Computed values

We ran HSEsol on the (11-20) surface of KPrS2 [R-3m] (4.1 Å film) (remark: doubtful: this k-mesh is coarse for a metal) and found that its VBM depth below vacuum is 5.47 eV.

When a 2D slab of InSbS3 [#12] (2 layers) is calculated with HSE06+D3, the VBM depth below vacuum is 6.20 eV.

When MgTl2SiSe4(100) surface [#121] (7.9 Å film) is calculated with AM05, the VBM depth below vacuum is 5.73 eV.

When MgHg3ZnTe5(11-20) surface [#160] (6.8 Å film) is calculated with r2SCAN+D3(BJ), the VBM depth below vacuum is 5.29 eV.